Simulation summary

At the r2SCAN+rVV10 level, NdRbSe2 (#166) shows a mean electron mass of 0.53 m_e.
At the r²SCAN level, ZnK2PH (#11) shows a mean electron mass of 0.57 m_e.
According to r²SCAN, TiLiK2P2 (#72) has a mean electron mass of 1.50 m_e.
According to r2SCAN+rVV10, CePb2NaTe4 (#10) has a mean electron mass of 5.90 m_e.
According to r2SCAN+rVV10, C24H22K2O12P4 (#2) has a mean electron mass of 10.00 m_e.
According to r2SCAN+U+rVV10, Fe2KBr8 (#12) has a mean electron mass of 12.00 m_e.
According to r2SCAN+rVV10, Na2S·5H2O (Cmcm) has a mean electron mass of 0.43 m_e.
According to r2SCAN+rVV10, Ga2AgCsBr8 (#147) has a mean electron mass of 0.38 m_e.
At the r2SCAN+rVV10 level, CH3O3PSn (tin(II) methylphosphonate) (#14) shows a mean electron mass of 0.96 m_e.
According to r²SCAN, BaSbAsO6 (#149) has a mean electron mass of 0.46 m_e.
According to r2SCAN+U, CrInCl2F (#123) has a mean electron mass of 0.79 m_e.
At the r2SCAN+U level, VBaF6 (#12) shows a mean electron mass of 11.00 m_e.
At the r2SCAN+rVV10 level, CsRbNbI6 (C2) shows a mean electron mass of 2.20 m_e.
According to r2SCAN+rVV10, CdCs2Cl3F (#71) has a mean electron mass of 0.50 m_e.
According to r²SCAN, LaNdN2 (R-3m) has a mean electron mass of 0.18 m_e.
At the r²SCAN level, Ac3PrRb4O8 (#166) shows a mean electron mass of 0.48 m_e.